Simulation summary

Task: estimate the PBEsol result for Zr4Pt4SiGe3 (Pm).
Answer: density of states within about 0.4 eV of the Fermi level 0.284 states/eV per atom